Simulation summary

compound, symmetry, system, functional, remark, result
CuAs2O6, P-1, -2.4% uniaxial strain along [010], HSE06+D3, -, largest on-site spin moment 0.723 Bohr magnetons; E_strain 4.154 meV atom⁻¹; uniaxial stress (tension positive) -3.778 GPa
CrAsSe, "Pca2₁, orthorhombic", parallel spin configuration, HSE06 hybrid DFT, -, largest on-site spin moment 3.137 Bohr magnetons
Ce₂S₂Te, "I4/mmm, tetragonal", -, PBEsol+SOC, -, largest on-site spin moment 0.868 Bohr magnetons; highest atom-resolved orbital moment m_L in absolute value 0.841 Bohr magnetons
NaBaVF6, P312, +1% biaxial strain in the (0001) plane, sX-LDA, -, largest on-site spin moment 1.925 Bohr magnetons
Cu₄As₆N₁₂O, "I4̄3m, cubic", at a pressure of 6 GPa, HSE06 hybrid DFT, -, largest on-site spin moment 0.549 Bohr magnetons
LuFe₂CoC, "P4/mmm, tetragonal", lattice parameters set to ScFe₂CoC values, HLE17, "doubtful: the cells may be in different spin or electronic states, so their differences needn't come from the stated change", largest on-site spin moment 2.111 Bohr magnetons
Ba₂MnB₂O₆, "C2/m, monoclinic", ferromagnetic configuration, vdW-DF-cx, -, largest on-site spin moment 4.555 Bohr magnetons
FrCrS₂, "R3̄m, rhombohedral", -, PBEsol+SOC, -, largest on-site spin moment 2.981 Bohr magnetons; highest atom-resolved orbital moment m_L in absolute value 0.028 Bohr magnetons
Fe₂RuNi₂Cu, "C2, monoclinic", parallel spin configuration, DFT-LDA, -, largest on-site spin moment 1.977 Bohr magnetons
K4Co7O16, P21, -, vdW-DF2, -, largest on-site spin moment 2.508 Bohr magnetons
Sc₂FeVO₆, "R3, rhombohedral", -, r2SCAN meta-GGA, -, largest on-site spin moment 3.809 Bohr magnetons
LuNi2 Laves phase, Fd-3m, on the lattice of PuNi2, AM05, -, largest on-site spin moment 0.000 Bohr magnetons